DFT results

Task: estimate the ωB97X-D3(BJ) result for gaseous Ti(vinyl)4 (name: tetravinyltitanium).
Answer: zero-point energy EZP 4.491 eV

Q: What does r2SCAN give for an O vacancy holding one H (charge 0; as H on metal; the missing O was bonded to 1 In, 1 Ga and 2 Zn; nearest metals Ga at 1.9 Å, Zn at 2.0 Å, In at 2.2 Å, Zn at 2.7 Å and Ga at 3.5 Å) in InGaZnO4 in a low-density amorphous state at 5.53 g/cm³ (remark: not checked against measurements; a learned potential made the glass; it may ionize in a larger cell; this form is never the stable one in HSE06)?
A: The root-mean-square width of the entire electron spin resonance spectrum arising from indium, gallium and hydrogen hyperfine interactions is 674.3 mT, the residual In, Ga and H hyperfine-induced ESR width without the dominant nucleus (SD of the full spectrum about its centre) is 25.8 mT and the spin participation ratio (as a fraction of a cell of about 170 atoms) is 0.030.

Task: estimate the r2SCAN ΔSCF result for a Zn atom (neighbours O at 1.86, 2.00, 2.02 and 2.05 Å; nearest metal Zn at 3.01 Å) in amorphous In-Zn oxide (In:Zn = 1:1) (defect-free, quenched sample 1) (remark: not checked against measurements; a learned potential made the glass).
Answer: zinc 2p core-level binding energy minus its mean value in the film without defects -0.31 eV

Q: What does LAK give for La2MgNi2 (P4/mbm) (r2SCAN structure)?
A: The Fermi velocity averaged over the Fermi surface is 3.87 ×10⁵ m/s.

Q: What does ωB97M-V//r2SCAN+rVV10 give for the reaction Ga(CH3)2* + F* + Al(CH3)3(g) → Ga(CH3)3* + AlF(CH3)2(g) at a top Ga atom (originally bonded to 5 F) on GaF3(01-12) at its fivefold site (lateral cell area of 2.01 nm²) (remark: not checked against measurements; a state may be metastable)?
A: The reaction energy ΔE for taking up the ligand is -0.12 eV.

Q: What does PBE0-D3(BJ)//ωB97X-D3(BJ) give for the gas-phase ligand exchange MoO2Br2 + AlCl3 → MoO2BrCl + AlBrCl2 (remark: not checked against measurements)?
A: The ΔH_rxn at 298 K is 5.6 kJ/mol.

Q: What does harmonic transition-state theory on RPBE//rev-vdW-DF2 give for CH3CCHCCH* dissociation to CH2CCHCCH* + H* on the IrAl(110) surface exposing both Al and Ir?
A: The log10 of the forward rate constant in s⁻¹ at 200 °C is 1.7, the log10 of the forward rate constant in s⁻¹ at 300 °C is 3.4, the log10 of the forward rate constant in s⁻¹ at 400 °C is 4.7 and the lg(k_rev/s⁻¹) at 300 °C, site-normalised, unit coverages is 5.4.

Q: What does HSE06 on r2SCAN geometries give for an O atom (bonded to 3 In and 1 Ga; 2.88 Å from the defect) at an O vacancy holding one H (charge +1; as H on metal; the missing O was bonded to 1 In and 2 Ga; nearest metals Ga at 1.8 Å, In at 2.0 Å, Ga at 2.7 Å, Ga at 3.0 Å and In at 3.2 Å) in a-InGaO (In:Ga = 1:1) (remark: such values missed their lab check; a learned potential made the glass; the sign means little, as η is near 1)?
A: The ¹⁷O QCC (C_Q) is 2.53 MHz.